Simulation summary

GGA-PBEsol run on TiAg2 [I4/mmm] finished: DOS within ~0.2 eV of EF = 0.576 states/eV per atom, average Fermi velocity = 2.492 10⁵ m/s, spin polarization P close to the Fermi level = 17.80 %, max. atomic spin moment ms = 0.371 μ_B, structural energy difference relative to the P4/nmm form = 56.48 meV atom⁻¹
GGA-PBEsol run on AlPdNiIn [F-43m] finished: DOS within ~0.2 eV of EF = 0.381 states/eV per atom, average Fermi velocity = 8.684 10⁵ m/s, VRH shear modulus G = 30.13 GPa, VRH-averaged elastic modulus E = 84.85 GPa, single-crystal elastic constant C11 = 174.6 GPa, single-crystal elastic constant C12 = 143.0 GPa
r²SCAN run on hexagonal Co2Ge [P63/mmc] finished: DOS within ~0.2 eV of EF = 0.884 states/eV per atom
OFR2 run on La2AuAg3 [Pmm2] finished: DOS within ~0.2 eV of EF = 0.816 states/eV per atom